| formula | space group | method | binding energy of a hydrogen-like donor [meV] | orbital radius of a hydrogen-like donor [Å] | static permittivity that screens a point charge |
|---|---|---|---|---|---|
| Cu2MgSiSeS3 | Cm | r²SCAN | 51.7 | 16.4 | 8.5 |
| MgCdSe2 | P-4m2 | r²SCAN+rVV10 | 38.9 | 23.1 | 8.0 |